monoclinic ZnWO<sub>4</sub>(010) surface, 5.8 Å slab; vdW-DF-cx; surface formation energy: 0.64 J/m²
rock-salt CdS(110) surface (#225), 9.5 Å slab; PET-MAD-S 1.6 (machine-learned potential); surface formation energy: 0.83 J/m²
zinc-blende AlN(110) surface, 6.2 Å slab; r²SCAN (remark: doubtful: it includes the strain energy of another functional's geometry); surface formation energy: 2.49 J/m²
HfCoSi(110) surface (#216), 4.1 Å slab; GGA-PBE; surface formation energy: 1.78 J/m²
hcp Pd(10-10) surface (#194), 9.4 Å slab; GGA-PBEsol (remark: doubtful: the cells may differ in a second way, such as a distortion that only some of them made, so their differences needn't come from the stated change); surface formation energy: 1.70 J/m²; vs observed: Pd (fcc, Fm-3m): mean surface energy 2.1 J/m²
WCu(001) surface (#67), 8.0 Å slab; DFT-LDA; surface formation energy: 3.96 J/m²
Ta<sub>2</sub>Si(101) surface (#140), 9.8 Å slab; PW91 (remark: doubtful: it includes the strain energy of another functional's geometry); surface formation energy: 2.51 J/m²
Mg<sub>2</sub>Cd<sub>2</sub>HgS<sub>5</sub>(11-20) surface (#160), 4.1 Å slab; GGA-PBEsol; surface formation energy: 0.39 J/m²